First-principles data

## Sc-Os-Rh compound Sc2OsRh (Fm-3m)
DFT-PBEsol results
net magnetization: 0.00 μB/atom

## Ti-Co-Pt compound TiCoPt2 (P4/mmm)
DFT (r2SCAN) results
net magnetization: 0.00 μB/atom

## NbW5 (Cmmm)
DFT (r2SCAN) results
net magnetization: 0.00 μB/atom

## Zr-Pd-Cu compound ZrPd6Cu (P4/mmm)
DFT (r2SCAN) results
net magnetization: 0.00 μB/atom